Computed values

crystal  space group  case  theory  remark  result  experiment
wurtzite ZnS  P63mc  (11-20) surface, 5.7 Å film  PBE+D4  -  electron affinity 3.33 eV  ZnS (zincblende, F-43m): electron affinity 3.9 eV
Ru₂Rh(001)  Cmcm  6.4 Å film  PET-OMat-S (machine-learned potential)  -  surface energy 2.50 J/m²  -
Ti2AlGaO6  R3  -  vdW-DF2  -  calculated band gap 0.00 eV  -
PtAs2  Pa-3  Ir substituting for Pt, 1 in 8  GGA-PBE  -  lattice constant a 6.052 Å; mean distance from the doped site to its 6 nearest neighbours 2.489 Å; change in volume per atom -0.304 %  -
Ta2NbC3  Immm  (001) surface, 18.9 Å film  GGA-PBE  -  density of states within about 0.2 eV of the Fermi level 0.368 states/eV per atom  -
rock-salt SrS  Fm-3m  neutral Li interstitial, 32-atom cell  GGA-PBE  -  largest shift of a host atom 0.256 Å  -
ordered In₀.₅Ga₀.₅Sb₀.₂₅As₀.₇₅  R3m  neutral arsenic-on-indium antisite defect (As_In) (next to 3 As and 1 Sb), 32-atom cell, from the pure elements  GGA-PBE  -  defect formation energy 1.38 eV  -
Ba₃CdInSb₄  Cm  -  SevenNet-0 (machine-learned potential)  -  volume 36.7 Å³ per atom  -
HfZrTiN₃(010)  Imm2  4.5 Å film  GGA-PBE  doubtful  density of states within about 0.2 eV of the Fermi level 0.509 states/eV per atom  -
CuInTe2  I-42d  (110) surface, 4.3 Å film  GGA-PBEsol  -  electron affinity 3.68 eV  -
Mo₆SbS₈  R-3  neutral antimony-on-sulfur antisite defect (Sb_S) (next to 3 Mo and 1 Sb), 30-atom cell, from the pure elements  GGA-PBEsol  -  defect formation energy 3.10 eV  -
Sb2S3  R-3m  sheet, 1 layer  LDA  -  electron affinity 5.16 eV  -
WMo  Imma  (001) surface, 4.4 Å film  LDA  -  work function 4.76 eV  -
ordered Hf₀.₅Ti₀.₅Si  -  (100)-oriented film, about 7 Å thick (on the ordered crystal's own axes), with Nb for the outermost Ti  GGA-PBE  -  mean distance to the nearest neighbour 2.501 Å; height between the outermost atoms 5.825 Å; distance from a replaced site to the nearest atom of the rest of the film 2.497 Å  -
Al₆PSb₅  Pm  -  PET-OMat-S (machine-learned potential)  -  energy of formation -0.19 eV per atom  -
ordered Mg₃Sb₀.₅P₀.₅As  Fmm2  -  GGA-PBEsol  -  volume 24.3 Å³ per atom  -
Cd2SeTe  R3m  Bi substituting for Cd (next to 1 Se and 3 Te), 1 in 14  GGA-PBEsol  -  calculated widest gap near the Fermi level 0.457 eV; calculated gap between filled and empty levels 0.000 eV  -
Sn3C2Ge  P3m1  (11-20) surface, 5.6 Å film  GGA-PBEsol  -  density of states within about 0.2 eV of the Fermi level 0.453 states/eV per atom  -
ordered In₀.₅Ga₁.₅O₃  R3  -  HSE06@PBE  -  calculated band gap 3.37 eV  In0.5Ga1.5O3 (alloy): band gap 4.55 eV (PLD film)
GeSi₅  P-3m1  arsenic substituting for germanium (As_Ge), 1 in 8  MACE-MPA-0 (machine-learned potential)  -  substitution energy 0.08 eV  -
Ag₂CuSn(100)  Pmn2₁  4.6 Å film  GGA-PBEsol  -  surface energy 0.85 J/m²  -
PdSbSe  P2₁3  -  GGA-PBEsol  -  density of states within about 0.4 eV of the Fermi level 0.394 states/eV per atom  -
Ti₃CN₂  I4/mmm  neutral vacancy on the carbon sublattice (V_C), 30-atom cell  r²SCAN  -  density of states within about 0.4 eV of the Fermi level 0.384 states/eV per atom  -
Mg2SnO4  Pbam  (010) surface, 9.8 Å film  GGA-PBE  -  electron affinity 3.83 eV  -
GeBiSb₃Te₇  P3m1  neutral vacancy on the tellurium sublattice (V_Te) (site 2 of 7), 36-atom cell  rev-vdW-DF2  -  mean outward shift of the defect site's first shell of neighbours -0.154 Å; largest shift of a host atom 0.158 Å  -
TiSiO₄  Pnc2  vanadium substituting for titanium, 1 in 4  GGA-PBE  -  lattice constant a 4.769 Å; lattice constant b 4.377 Å; lattice constant c 5.213 Å; mean distance from the doped site to its 6 nearest neighbours 1.942 Å; change in volume per atom -0.619 %  -
Al₃As₂Sb  I-4m2  -  HSEsol  -  calculated band gap 1.74 eV  -
W3MoO12  P4  Ta substituting for W (site 1 of 3), 1 in 6  r²SCAN  doubtful: it includes the strain energy of another functional's geometry  substitution energy -0.66 eV  -
Hf₁₀CuSn₇  P-31m  neutral tin-on-hafnium antisite defect (Sn_Hf) (14-fold site), 36-atom cell, from the pure elements  PET-MAD-S 1.6 (machine-learned potential)  -  defect formation energy 1.58 eV  -
NbW₃Ti₂C₆  C2/m  -  PET-OMAD-S (machine-learned potential)  -  energy of formation -0.42 eV per atom  -
MoRu₂IrO₈  Pm  -  GGA-PBEsol  doubtful: the cell isn't fully relaxed  density of states within about 0.4 eV of the Fermi level 0.627 states/eV per atom; largest spin moment on one atom 0.000 μB; energy of mixing from Ru3IrO8 and Mo3IrO8 in the P2/m structure -15.77 meV/atom  -
scacchite (MnCl₂)  R-3m  atomically thin sheet, 1 layer  rev-vdW-DF2  not the ground state  cleavage energy 0.21 J/m²  -